SrZn (space group #194); r2SCAN+rVV10; reflectance (450 nm): 61 %; reflectance (550 nm): 68 %; reflectance (633 nm): 72 %; reflectance (650 nm): 72 %
Cr5O12 (space group Pbcn); r2SCAN+U; mean Bader basin volume (Cr): 7.4 Å³; mean Bader basin volume (O): 13.8 Å³
NbAs (space group Pnma); r2SCAN; quadrupole coupling size (As): 47.6 MHz; highest NQR line (As): 25.6 MHz
C24H16Cl2CuN2O4 (space group #2); r2SCAN+rVV10; nearest neighbours (H–C): 1.08 Å; nearest neighbours (C–O): 1.24 Å; nearest neighbours (N–C): 1.34 Å; nearest neighbours (C–C): 1.38 Å; nearest neighbours (C–Cl): 1.74 Å; nearest neighbours (Cu–O): 1.93 Å
CaMnPtGe2 (space group #119); r2SCAN; mean Bader charge (Ca): 1.41 e; mean Bader charge (Mn): 0.70 e; mean Bader charge (Pt): -1.15 e; mean Bader charge (Ge): -0.48 e
KMnCrCl5 (space group #15); r2SCAN+U+rVV10; site moments (Mn): 4.31 μB; site moments (Cr): -3.43 μB
2H-tungsten telluride (space group #194); r2SCAN+rVV10; shear modulus: 32.5 GPa; Young's modulus: 76.9 GPa; Poisson ratio: 0.18; density: 9.46 g/cm³; hydrostatic bulk modulus: 34.1 GPa; universal anisotropy index: 2.1; vs lab value: WTe2 (Pmn21): Young's modulus = 149.1 GPa (monolayer); WTe2 (orthorhombic, Pmn21): density = 9.44 g/cm³
La4PdTe3 (space group Cmmm); r2SCAN+rVV10; formation energy: -1.54 eV per atom